- amorphous Ga2O3, Ga atom (bonded to 5 O; 2.85 Å from the defect) at interstitial H (charge -1; as a hydroxyl; nearest metals Ga at 2.4 Å, Ga at 2.4 Å, Ga at 2.6 Å, Ga at 2.6 Å and Ga at 2.6 Å): HSE06 on r2SCAN geometries (remark: such values missed their lab check; a learned potential made the glass; metals trap two of the electrons; includes a lasting rearrangement of the glass; the sign means little, as η is near 1) ⁷¹Ga quadrupole coupling constant (C_Q) 8.7 MHz
- a-In–Ga–Zn–O with cation ratio In:Ga:Zn = 1:3:2, O atom (bonded to 1 Ga and 2 Zn; 2.77 Å from the defect) at an O vacancy holding two H (charge 0; as two H on metals; the missing O was bonded to 2 Ga and 2 Zn; nearest metals Zn at 1.9 Å, Ga at 2.0 Å, Ga at 2.1 Å, Zn at 2.4 Å and Zn at 3.4 Å): LAK on r2SCAN geometries (remark: such values missed their lab check; a learned potential made the glass) ¹⁷O quadrupolar coupling constant C_Q 3.93 MHz
- [Hf(C8H4O4)(OH)2(H2O)3] in aqueous solution, distorted pentagonal bipyramidal, singlet, ligand bound by 2 carboxyl O; ligand, in any protonation state: phthalate: ωB97M-V/SMD//B3LYP-D4 with no outer waters minimum Wiberg bond order between Hf and a carboxyl O of the ligand 0.46, highest Hf–O(carboxyl) Wiberg bond order 0.54, lowest Hf–OH WBI 0.77, largest Wiberg index between hafnium and any coordinated OH⁻ 0.87, smallest Wiberg bond order among the Hf–OH2 bonds 0.31, highest Wiberg bond index (WBI) between Hf and a coordinated water molecule 0.32
- wet-chemical Ge-Si bond oxidation in SiGe (GeH(SiH3)2-SiH3 cluster) by aqueous H2O2 containing HF, 3 further explicit waters, etchant at 1 mol/L, its parts already together, multistep oxidation: r2SCAN-D4/SMD//B3LYP-D4 (remark: this method missed its lab check) Gibbs free energy of the reactant complex relative to the separated reactants at 25 °C 26.0 kJ mol⁻¹, G(intermediate) − G(separated reactants) with the bond still intact at 25 °C 100.1 kJ mol⁻¹, Gibbs energy of the second transition state relative to the separated reactants (Ge-O forms, Ge-Si breaks, O-O breaks and 2 H transfers, 25 °C) 85.3 kJ/mol, G(product complex) − G(separated reactants) at 25 °C -384.8 kJ mol⁻¹